First-principles data

formula & space group & system & experiment & theory & remark & work function [eV] \\
\hline
B2 ScRu & Pm-3m & (110) surface, 9.1 Å film & - & DFT-PBE & - & 3.99 \\
orthorhombic Ta$_{2}$TiC$_{3}$ & Immm & (001) facet, 4.7-Å-thick slab & - & DFT (r2SCAN) & - & 4.14 \\
rhombohedral Au$_{6}$Cu & R$\bar{3}$m & (11$\bar{2}$0) facet, 4.4-Å-thick slab & - & DFT-PBEsol & - & 5.06 \\
hexagonal NiFe & P$\bar{6}$m2 & (11$\bar{2}$0) facet, 7.4-Å-thick slab & - & DFT (r2SCAN) & - & 4.13 \\
monoclinic HfSnSe$_{2}$Te$_{2}$ & Pm & 2D sheet, thickness of 2 layers & - & DFT (LDA) & doubtful & 5.37 \\
Fe2Ni3 & - & (001) film, about 13 Å thick ({110} on the underlying cubic axes), with Co for the outermost Ni & - & DFT-PBE & - & 4.26 \\
L11 NiCu & R-3m & (10-10) surface, 5.0 Å film & - & DFT-PBEsol & - & 4.83 \\
monoclinic MoReS$_{2}$Se$_{2}$ & Cm & 2D sheet, thickness of 2 layers & - & PBE+D3(BJ) & doubtful & 4.53 \\
ordered GeS$_{0.5}$Se$_{0.5}$ & - & Al on the Ge site (Al$_{Ge}$) (next to 2 S and 1 Se) in a sheet, 6.25% Al-doped & - & DFT-PBE & doubtful & 3.97 \\
VO$_{2}$(R) & - & (001) facet, 5.6-Å-thick slab & VO2 (P21/c): work function = 4.81 eV & DFT-PBE & - & 4.94 \\
HfSe & - & (11-20) film, about 9 Å thick & - & DFT (LDA) & - & 3.87 \\
Ba2IrO4 & I4/mmm & (001) surface, 13.1 Å film & - & optB88-vdW & - & 2.08 \\
tetragonal ZrLiSiAs & P4/nmm & (100) facet, 3.6-Å-thick slab & - & DFT-PBE & - & 4.41 \\
monoclinic CoNiI$_{4}$ & C2/m & 2D sheet, thickness of 2 layers & - & rev-vdW-DF2 & - & 4.99 \\
RuSeTe & Pmn21 & (100) surface, 7.9 Å film & - & DFT-PBE & - & 4.80 \\
tetragonal TaVC$_{2}$ & P4/mmm & (110) facet, 4.4-Å-thick slab & - & DFT-PBE & - & 3.54 \\
CoCu4 & C2/m & (100) surface, 7.3 Å film & - & WC & - & 4.72 \\
hexagonal VPBr & P6$_{3}$mc & 2D sheet, thickness of 4 layers & - & PBE+D3(BJ) & doubtful & 5.25 \\
NiPt & R-3m & (11-20) surface, 6.7 Å film & - & DFT-PBEsol & - & 4.89 \\
Ni2PdSb4 & C2/m & (001) surface, 5.3 Å film & - & DFT-PBE & - & 4.35 \\
β-Co & - & (111) facet, 6.0-Å-thick slab & Co (fcc, Fm-3m): work function = 5 eV & PW91 & - & 5.12 \\
Cu & - & (110) film, about 8 Å thick, with Pd for the outermost Cu & - & DFT-PBEsol & - & 4.81 \\
Ni & - & (110) facet, 3.7-Å-thick slab & work function = 5.04 eV (fcc, single crystal, (110) face, photoemission) & DFT-PBEsol & - & 4.58 \\
cubic MnS$_{2}$ & Pa$\bar{3}$ & (001) facet, 5.4-Å-thick slab & - & DFT-PBEsol & - & 4.76 \\